{"formula": "monoclinic Ni3Al4", "sg": "C2/m", "xc": "DFT (PBEsol)", "lattice constant a [Å]": 11.24, "lattice constant b [Å]": 3.843, "lattice constant c [Å]": 4.770, "density [g/cm³]": 4.809, "mean distance to the nearest neighbour [Å]": 2.394, "β of the conventional cell [°]": 107.9}
{"formula": "Hf2SnGeO8", "sg": "Immm", "case": "-2.4% uniaxial strain along [100]", "xc": "DFT (PBEsol)", "lattice constant a [Å]": 6.092, "lattice constant b [Å]": 6.725, "lattice constant c [Å]": 6.735, "density [g/cm³]": 8.139, "mean distance to the nearest neighbour [Å]": 1.968, "shortest distance from Hf to its first shell of neighbours [Å]": 2.026}
{"formula": "InAlN2", "sg": "R-3m", "xc": "DFT (PBEsol)", "lattice constant a [Å]": 3.076, "lattice constant c [Å]": 15.27, "density [g/cm³]": 6.762, "mean distance to the nearest neighbour [Å]": 2.139}
{"formula": "Cs4HfTiCl12", "sg": "R-3m", "case": "at 2 GPa", "xc": "DFT (PBEsol)", "lattice constant a [Å]": 6.982, "lattice constant c [Å]": 34.17, "density [g/cm³]": 4.087, "mean distance to the nearest neighbour [Å]": 2.622, "shortest distance from Cs to its first shell of neighbours [Å]": 3.469, "longest distance from Cs to its first shell of neighbours [Å]": 3.512}
{"formula": "triclinic CaNiV3O10", "sg": "P-1", "xc": "PBE+U", "lattice constant a [Å]": 6.192, "lattice constant b [Å]": 7.352, "lattice constant c [Å]": 9.025}
{"formula": "orthorhombic SnZrGe2Se8", "sg": "Pmm2", "case": "at 4 GPa", "xc": "PBE+D3(BJ)", "lattice constant a [Å]": 3.606, "lattice constant b [Å]": 5.216, "lattice constant c [Å]": 13.96, "density [g/cm³]": 6.244, "mean distance to the nearest neighbour [Å]": 2.577, "shortest distance from Se to its first shell of neighbours [Å]": 2.477}
{"formula": "PbSiP2", "sg": "P3m1", "case": "-1.6% biaxial strain in the (0001) plane", "xc": "PBE+D3(BJ)", "lattice constant a [Å]": 3.661, "lattice constant c [Å]": 8.503, "density [g/cm³]": 5.000, "mean distance to the nearest neighbour [Å]": 2.336, "shortest distance from Pb to its first shell of neighbours [Å]": 2.619, "longest distance from Pb to its first shell of neighbours [Å]": 2.619}
{"formula": "monoclinic CoSn2As2O10", "sg": "P21/c", "xc": "PBE+U", "lattice constant a [Å]": 7.789, "lattice constant b [Å]": 7.862, "lattice constant c [Å]": 7.562, "β of the conventional cell [°]": 117.7}
{"formula": "monoclinic LaTi3Si4", "sg": "Pm", "xc": "r2SCAN meta-GGA", "lattice constant a [Å]": 5.197, "lattice constant b [Å]": 3.696, "lattice constant c [Å]": 7.429, "density [g/cm³]": 4.597, "mean distance to the nearest neighbour [Å]": 2.537, "β of the conventional cell [°]": 92.03}
{"formula": "beta-Si3N4", "expt.": "a = 7.608, c = 2.911 Å (β), density = 3.2 g/cm³ (β, whisker)", "xc": "DFT (PBEsol)", "lattice constant a [Å]": 7.625, "lattice constant c [Å]": 2.910, "density [g/cm³]": 3.179, "mean distance to the nearest neighbour [Å]": 1.736, "shortest distance from N to its first shell of neighbours [Å]": 1.733, "longest distance from N to its first shell of neighbours [Å]": 1.741}
{"formula": "ZrTi2O6", "sg": "C2", "case": "-0.75% biaxial strain in the (100) plane", "expt.": "unstrained ZrTi2O6 (srilankite, Pbcn): density = 4.77 g/cm³", "xc": "DFT (PBEsol)", "lattice constant a [Å]": 10.33, "lattice constant b [Å]": 5.686, "lattice constant c [Å]": 6.359, "density [g/cm³]": 2.516, "mean distance to the nearest neighbour [Å]": 1.823, "shortest distance from Zr to its first shell of neighbours [Å]": 1.954}
{"formula": "TaMoSeTe3", "case": "sheet, in-plane uniaxial ε = +0.5%, ⊥ shortest lattice translation", "xc": "r2SCAN meta-GGA", "lattice constant a [Å]": 3.578, "lattice constant b [Å]": 6.228, "mean distance to the nearest neighbour [Å]": 2.661, "height between the outermost atoms [Å]": 3.689, "shortest distance from Ta to its first shell of neighbours [Å]": 2.539, "longest distance from Ta to its first shell of neighbours [Å]": 2.794}
{"formula": "orthorhombic Li2Ta2P3Cl3", "sg": "Amm2", "xc": "DFT (PBE)", "lattice constant a [Å]": 8.146, "lattice constant b [Å]": 3.270, "lattice constant c [Å]": 14.02, "density [g/cm³]": 5.114, "mean distance to the nearest neighbour [Å]": 2.533}
{"formula": "orthorhombic SrHoMn4O7", "sg": "Cmc21", "xc": "PBE+U", "lattice constant a [Å]": 6.342, "lattice constant b [Å]": 11.47, "lattice constant c [Å]": 10.70}
{"formula": "trigonal ordered MoSe0.5Te1.5", "sg": "P3m1", "case": "uniaxial strain ε = -0.8% along [0001]", "xc": "rev-vdW-DF2", "lattice constant a [Å]": 3.478, "lattice constant c [Å]": 13.68, "density [g/cm³]": 7.574, "mean distance to the nearest neighbour [Å]": 2.671, "shortest distance from Se to its first shell of neighbours [Å]": 2.568, "longest distance from Se to its first shell of neighbours [Å]": 2.568}
{"formula": "orthorhombic ErV4GeSi", "sg": "Pnnm", "xc": "DFT (PBE)", "lattice constant a [Å]": 7.027, "lattice constant b [Å]": 15.35, "lattice constant c [Å]": 4.268}